Relaxed structures from a DFT study of a Si dangling bond (backed by two C and one O) near the interface of SiO2 on 3C-SiC(001)

They can include metastable forms and reference structures, such as a clean host or a free molecule. Learned potentials proposed many of the starting structures, and made any amorphous part.

A periodic cell (C78H3O73Si115, net moment 1 μB), relaxed in HSE06:
269
Lattice="11.1075 0 0 0 11.1075 0 -0.1106 0.0159 25.7535" pbc="T T T"
O 3.447 0.25 0.022
O 10.178 1.253 0.007
O 9.436 8.052 0.048
O 4.939 9.176 0.044
O 0.638 10.054 0.024
Si 0.569 4.396 0.501
Si 3.529 5.683 0.495
Si 7.906 4.888 0.56
Si 5.767 7.911 0.632
Si 8.559 9.296 0.647
Si 2.713 1.54 0.684
Si 10.989 0.103 0.844
Si 6.721 0.924 0.805
Si 9.396 2.44 0.833
Si 5.189 3.303 0.817
Si 10.21 6.884 0.838
Si 1.479 8.86 0.78
Si 4.193 10.274 0.923
C 2.076 5.059 1.56
C 4.609 6.817 1.628
C 6.481 4.278 1.727
C 7.186 8.554 1.707
C 1.27 0.931 1.783
C 3.836 2.504 1.823
C 10.652 3.431 1.775
C 8.918 5.941 1.774
C 0.391 7.76 1.827
C 9.706 10.267 1.808
C 5.501 0.019 1.909
C 8.067 1.681 1.878
C 2.869 9.433 1.885
Si 2.928 3.829 2.793
Si 5.534 5.565 2.769
Si 1.268 6.397 2.78
Si 8.029 7.243 2.816
Si 3.755 8.078 2.829
Si 8.891 0.407 2.931
Si 0.419 2.191 2.872
Si 7.254 3.01 2.904
Si 9.788 4.695 2.878
Si 10.594 8.997 2.907
Si 6.374 9.815 2.888
Si 2.068 10.735 2.937
Si 4.66 1.288 2.964
C 4.228 4.709 3.873
C 11.086 5.563 3.916
C 6.765 6.415 3.921
C 2.512 7.227 3.925
C 9.313 8.103 3.938
C 5.06 8.944 3.927
C 3.36 0.445 4.017
C 10.22 1.3 3.95
C 5.951 2.166 3.989
C 1.68 3.024 3.96
C 8.521 3.86 3.985
C 0.776 9.859 3.979
C 7.628 10.659 4.003
Si 5.072 3.448 5.025
Si 0.817 4.293 5.034
Si 7.638 5.146 5.029
Si 3.377 5.97 5.008
Si 10.205 6.836 5.012
Si 5.919 7.684 5.026
Si 1.652 8.539 5.016
Si 4.218 10.239 5.042
Si 11.05 0.026 5.06
Si 6.787 0.858 5.061
Si 2.513 1.739 5.066
Si 9.367 2.572 5.051
Si 8.485 9.381 5.057
C 1.228 0.878 6.142
C 8.079 1.712 6.126
C 3.8 2.589 6.133
C 10.645 3.435 6.134
C 6.354 4.295 6.113
C 2.096 5.138 6.118
C 8.926 5.992 6.118
C 4.638 6.836 6.111
C 0.373 7.694 6.103
C 7.2 8.533 6.133
C 2.929 9.395 6.118
C 9.773 10.253 6.124
C 5.498 11.104 6.133
Si 8.927 0.427 7.207
Si 4.647 1.29 7.212
Si 0.379 2.152 7.23
Si 7.215 3.003 7.191
Si 2.939 3.861 7.215
Si 9.778 4.713 7.214
Si 5.496 5.566 7.199
Si 1.231 6.42 7.197
Si 8.072 7.266 7.218
Si 3.781 8.118 7.202
Si 10.636 8.977 7.201
Si 6.358 9.824 7.217
Si 2.077 10.689 7.212
C 3.354 0.441 8.304
C 10.2 1.276 8.298
C 5.945 2.147 8.278
C 1.66 3.014 8.314
C 8.493 3.844 8.289
C 4.216 4.72 8.289
C 11.064 5.574 8.3
C 6.776 6.406 8.289
C 2.492 7.284 8.289
C 9.369 8.129 8.298
C 5.062 8.975 8.295
C 0.793 9.834 8.299
C 7.659 10.677 8.291
Si 6.814 0.862 9.356
Si 2.506 1.731 9.4
Si 9.346 2.552 9.376
Si 5.085 3.433 9.354
Si 0.802 4.296 9.397
Si 7.629 5.122 9.368
Si 3.342 6.002 9.362
Si 10.223 6.859 9.397
Si 5.923 7.689 9.368
Si 1.637 8.56 9.394
Si 8.528 9.41 9.391
Si 4.205 10.26 9.38
Si 11.043 11.105 9.4
C 5.524 0.02 10.405
C 8.923 5.979 10.42
C 4.611 6.844 10.439
C 7.242 8.531 10.421
C 1.194 0.868 10.476
C 8.092 1.684 10.48
C 3.817 2.611 10.452
C 10.618 3.406 10.455
C 6.352 4.254 10.465
C 2.071 5.189 10.48
C 0.383 7.736 10.532
C 2.9 9.411 10.485
C 9.793 10.256 10.544
Si 6.384 9.828 11.444
Si 4.692 1.305 11.485
Si 7.23 2.949 11.548
Si 2.951 3.919 11.528
Si 9.744 4.689 11.492
Si 5.47 5.566 11.504
Si 8.089 7.243 11.509
Si 3.76 8.113 11.546
Si 8.939 0.432 11.646
Si 0.355 2.148 11.576
Si 1.216 6.453 11.629
Si 2.05 10.721 11.564
Si 10.642 8.991 11.688
C 3.396 0.485 12.511
C 1.696 3.022 12.547
C 6.766 6.411 12.519
C 5.097 8.998 12.478
C 8.469 3.845 12.6
C 10.989 5.54 12.575
C 7.621 10.615 12.612
C 5.977 2.09 12.668
C 4.203 4.766 12.672
C 9.348 8.039 12.718
C 10.179 1.334 12.825
C 2.496 7.29 12.814
C 0.798 9.926 12.818
Si 5.983 7.755 13.52
Si 4.242 10.284 13.49
Si 2.669 1.821 13.582
Si 5.082 3.43 13.637
Si 0.781 4.263 13.571
Si 7.484 5.075 13.594
Si 6.625 0.622 13.711
Si 8.358 9.275 13.728
Si 9.426 2.805 13.824
Si 9.951 6.555 13.755
Si 3.61 6.142 13.881
Si 1.858 8.77 13.854
Si 0.197 0.28 13.959
O 3.858 2.623 14.408
O 10.751 3.513 14.431
O 6.277 4.279 14.406
O 8.628 5.848 14.435
O 4.874 7.033 14.405
O 7.093 8.498 14.44
O 3.175 9.54 14.412
O 5.324 11.032 14.397
O 1.553 1.066 14.464
H 1.712 4.897 14.463
H 9.209 9.784 14.793
O 7.513 0.634 15.055
O 10.853 6.59 15.085
O 8.557 2.809 15.214
O 1.164 8.595 15.3
O 3.208 5.724 15.401
O 10.665 0.084 15.459
Si 7.886 1.7 16.188
Si 0.437 7.5 16.203
Si 10.545 0.775 16.93
O 2.075 4.085 16.944
Si 2.654 5.586 16.901
O 6.568 2.102 17.017
O 0.206 2.192 16.986
H 5.898 9.607 16.977
O 1.454 6.65 17.113
O 10.451 8.175 17.138
O 8.975 1.082 17.183
Si 1.17 3.127 17.861
O 5.957 9.605 17.933
O 5.73 4.298 18.01
O 3.706 5.869 18.093
O -0.079 10.932 18.138
O 6.075 6.956 18.2
Si 6.087 2.777 18.407
O 8.248 8.342 18.413
O 2.163 2.1 18.611
Si 9.766 7.886 18.566
Si 5.215 5.681 18.656
Si 6.671 8.376 18.695
O 0.333 4.104 18.846
O 9.823 6.294 18.875
O 4.797 2.037 19.096
O 7.379 2.789 19.376
O 10.533 8.838 19.649
Si 10.591 10.471 19.629
Si 3.303 2.188 19.739
Si 10.54 5.114 19.721
O 9.093 10.974 19.945
O 5.415 5.563 20.258
O 6.457 8.606 20.286
O 3.188 3.654 20.38
O 9.445 4.163 20.432
O 0.45 0.068 20.716
Si 8.162 3.222 20.721
O 0.342 5.952 20.763
O 6.648 0.047 20.916
O 2.856 1.175 20.922
O 2.014 8.238 20.907
O 4.289 9.733 21.121
Si 8.23 0.304 21.228
Si 5.891 9.752 21.278
O 8.547 1.865 21.513
O 2.859 5.908 21.452
Si 1.511 6.786 21.469
O 7.164 4.06 21.642
Si 5.925 5.064 21.707
Si 1.587 0.567 21.752
Si 3.214 4.39 21.806
Si 2.996 9.137 21.873
O 4.697 4.293 22.418
O 2.149 10.363 22.492
O 8.655 10.475 22.503
O 6.383 6.299 22.603
O 6.277 9.511 22.841
O 0.998 1.581 22.895
O 2.153 3.834 22.858
O 1.128 6.995 23.039
O 3.447 8.188 23.103
O 8.184 7.906 23.429
Si 7.788 9.482 23.45
Si 1.456 2.813 23.87
Si 7.134 6.769 23.93
Si 2.385 7.358 23.995
O 3.02 6.09 24.722
O 0.4 3.61 24.811
O 7.756 5.604 24.842
O 6.047 7.317 24.967
O 7.921 9.987 24.996
O 2.44 2.356 25.052
O 1.96 8.203 25.249
O 5.819 2.135 25.73
O 8.513 3.557 25.718
O 4.347 4.462 25.732
O 10.868 5.789 25.715

A periodic cell (C78H3O73Si115, charge -1), relaxed in HSE06:
269
Lattice="11.1075 0 0 0 11.1075 0 -0.1106 0.0159 25.7535" pbc="T T T"
O 3.444 0.254 0.042
O 10.192 1.279 0.026
O 6.012 2.002 0.042
O 0.655 10.079 0.034
O 9.336 8.15 0.13
O 4.906 9.179 0.056
Si 0.543 4.445 0.5
Si 3.572 5.647 0.496
Si 7.893 4.879 0.58
Si 5.774 7.936 0.641
Si 8.412 9.531 0.613
Si 2.708 1.538 0.708
Si 5.243 3.215 0.813
Si 10.146 6.963 0.831
Si 1.465 8.868 0.795
Si 10.988 0.115 0.864
Si 6.856 0.733 0.858
Si 9.389 2.444 0.871
Si 4.198 10.289 0.956
C 2.078 5.073 1.548
C 4.624 6.808 1.626
C 6.482 4.262 1.74
C 7.154 8.581 1.726
C 1.27 0.941 1.807
C 3.84 2.499 1.831
C 10.655 3.455 1.786
C 8.896 5.959 1.777
C 0.368 7.781 1.836
C 9.714 10.305 1.832
C 8.084 1.712 1.944
C 2.861 9.435 1.899
C 5.476 0.019 1.969
Si 2.932 3.834 2.786
Si 5.542 5.561 2.769
Si 1.257 6.415 2.77
Si 8.01 7.273 2.8
Si 3.754 8.078 2.831
Si 0.42 2.209 2.884
Si 7.261 3.014 2.925
Si 9.777 4.717 2.88
Si 10.575 9.024 2.902
Si 6.352 9.82 2.911
Si 8.907 0.433 2.957
Si 4.654 1.287 2.982
Si 2.062 10.74 2.954
C 4.225 4.717 3.879
C 11.082 5.579 3.92
C 6.761 6.426 3.929
C 2.505 7.233 3.929
C 9.302 8.119 3.943
C 3.346 0.455 4.045
C 10.233 1.322 3.985
C 5.945 2.176 4.011
C 1.684 3.04 3.971
C 8.521 3.883 4.009
C 5.045 8.942 3.956
C 0.768 9.867 3.997
C 7.627 10.67 4.021
Si 5.069 3.458 5.031
Si 0.814 4.309 5.035
Si 7.636 5.164 5.037
Si 3.372 5.978 5.008
Si 10.198 6.853 5.009
Si 5.912 7.686 5.034
Si 1.646 8.548 5.019
Si 11.052 0.039 5.074
Si 6.784 0.868 5.067
Si 2.507 1.75 5.077
Si 9.367 2.592 5.063
Si 8.479 9.392 5.061
Si 4.209 10.245 5.054
C 5.493 0.005 6.146
C 8.077 1.725 6.14
C 3.795 2.601 6.147
C 10.646 3.452 6.149
C 6.35 4.308 6.125
C 2.092 5.149 6.128
C 8.924 6.009 6.131
C 4.631 6.84 6.125
C 0.367 7.703 6.113
C 7.195 8.54 6.146
C 2.921 9.401 6.135
C 9.77 10.264 6.138
C 1.225 0.891 6.164
Si 8.923 0.438 7.211
Si 4.644 1.3 7.216
Si 0.375 2.165 7.238
Si 7.212 3.015 7.195
Si 2.935 3.873 7.22
Si 9.776 4.729 7.218
Si 5.491 5.575 7.206
Si 1.226 6.431 7.2
Si 8.069 7.279 7.224
Si 3.776 8.126 7.207
Si 10.633 8.987 7.205
Si 6.354 9.832 7.221
Si 2.073 10.698 7.221
C 3.351 0.451 8.317
C 10.196 1.287 8.31
C 5.941 2.157 8.288
C 1.657 3.025 8.328
C 8.49 3.856 8.299
C 4.212 4.729 8.301
C 11.061 5.586 8.312
C 6.772 6.416 8.3
C 2.487 7.293 8.3
C 9.367 8.14 8.31
C 5.058 8.983 8.305
C 0.789 9.844 8.311
C 7.655 10.687 8.301
Si 11.039 0.008 9.405
Si 6.81 0.872 9.359
Si 2.503 1.741 9.406
Si 9.342 2.563 9.38
Si 5.081 3.442 9.359
Si 0.798 4.307 9.403
Si 7.626 5.132 9.372
Si 3.338 6.012 9.367
Si 10.22 6.87 9.402
Si 5.92 7.699 9.372
Si 1.633 8.569 9.399
Si 8.525 9.42 9.395
Si 4.203 10.269 9.384
C 5.522 0.029 10.413
C 8.919 5.989 10.429
C 4.608 6.853 10.448
C 7.239 8.54 10.429
C 1.191 0.877 10.485
C 8.088 1.694 10.488
C 3.814 2.621 10.463
C 10.615 3.417 10.464
C 6.349 4.263 10.474
C 2.068 5.199 10.49
C 0.379 7.745 10.542
C 2.897 9.419 10.493
C 9.79 10.266 10.552
Si 6.38 9.837 11.447
Si 4.689 1.314 11.489
Si 2.948 3.929 11.533
Si 9.74 4.698 11.498
Si 5.468 5.575 11.508
Si 8.085 7.252 11.513
Si 3.758 8.122 11.549
Si 8.936 0.441 11.648
Si 0.352 2.159 11.579
Si 7.226 2.959 11.553
Si 1.212 6.462 11.635
Si 2.049 10.729 11.567
Si 10.638 8.999 11.691
C 3.394 0.494 12.517
C 6.762 6.42 12.527
C 5.094 9.008 12.485
C 1.693 3.033 12.555
C 8.465 3.853 12.609
C 10.984 5.549 12.583
C 7.619 10.622 12.616
C 5.975 2.098 12.676
C 4.202 4.774 12.678
C 9.344 8.048 12.726
C 10.176 1.343 12.829
C 2.494 7.298 12.822
C 0.798 9.93 12.823
Si 5.979 7.765 13.523
Si 4.239 10.294 13.495
Si 2.667 1.831 13.584
Si 5.08 3.438 13.642
Si 0.775 4.272 13.578
Si 7.48 5.084 13.599
Si 6.624 0.629 13.713
Si 8.354 9.283 13.733
Si 9.421 2.812 13.83
Si 9.946 6.564 13.759
Si 3.612 6.148 13.883
Si 1.858 8.776 13.861
Si 0.198 0.284 13.95
O 3.856 2.631 14.413
O 10.743 3.522 14.438
O 6.274 4.287 14.414
O 8.622 5.858 14.443
O 4.871 7.045 14.411
O 7.086 8.51 14.45
O 3.172 9.552 14.419
O 5.323 11.04 14.403
O 1.55 1.074 14.465
H 1.701 4.907 14.475
H 9.202 9.785 14.802
O 7.517 0.629 15.054
O 10.844 6.597 15.092
O 8.551 2.808 15.222
O 1.174 8.588 15.311
O 10.671 0.071 15.446
O 3.219 5.719 15.402
Si 7.893 1.687 16.193
Si 0.445 7.491 16.21
H 6.044 9.504 16.785
Si 10.566 0.767 16.913
O 2.105 4.066 16.936
Si 2.667 5.574 16.902
O 6.578 2.059 17.039
O 0.219 2.188 16.96
O 1.458 6.628 17.11
O 8.998 1.073 17.173
O 10.47 8.158 17.161
O 5.998 9.52 17.742
Si 1.188 3.11 17.844
O 5.688 4.249 17.975
O 3.711 5.867 18.099
O 6.11 6.882 18.126
O -0.032 10.921 18.107
Si 6.077 2.749 18.415
O 8.259 8.3 18.417
O 2.17 2.066 18.585
Si 5.227 5.643 18.636
Si 9.782 7.872 18.59
Si 6.667 8.326 18.596
O 0.353 4.093 18.82
O 9.856 6.286 18.921
O 4.792 2.011 19.115
O 7.364 2.81 19.386
Si 10.59 10.491 19.596
Si 3.288 2.173 19.735
Si 10.576 5.083 19.735
O 10.527 8.858 19.656
O 9.086 11.028 19.81
O 5.463 5.526 20.231
O 6.35 8.582 20.156
O 3.14 3.65 20.345
O 9.491 4.103 20.424
O 0.415 0.103 20.701
Si 8.18 3.201 20.728
O 0.403 5.892 20.777
O 6.637 11.111 20.826
O 2.829 1.177 20.925
O 2.021 8.207 20.926
Si 8.222 0.257 21.127
O 4.262 9.745 21.126
Si 5.872 9.715 21.207
O 8.517 1.812 21.489
O 2.924 5.89 21.47
Si 1.558 6.744 21.493
O 7.235 4.091 21.656
Si 5.94 5.029 21.7
Si 1.551 0.583 21.755
Si 3.23 4.351 21.793
Si 2.976 9.143 21.888
O 4.729 4.174 22.339
O 8.703 10.326 22.285
O 2.1 10.364 22.475
O 6.281 6.261 22.642
O 6.334 9.405 22.723
O 0.969 1.603 22.891
O 2.181 3.813 22.861
O 1.171 6.935 23.058
O 3.431 8.225 23.135
O 8.219 7.775 23.325
Si 7.863 9.366 23.305
Si 1.438 2.827 23.884
Si 7.117 6.739 23.927
Si 2.408 7.345 24.027
O 3.119 6.099 24.719
O 0.4 3.679 24.791
O 7.682 5.557 24.846
O 8.038 9.957 24.771
O 6.101 7.402 24.961
O 2.392 2.339 25.069
O 1.905 8.144 25.277
O 8.529 3.564 25.74
O 4.371 4.397 25.744
O 10.824 5.84 25.733
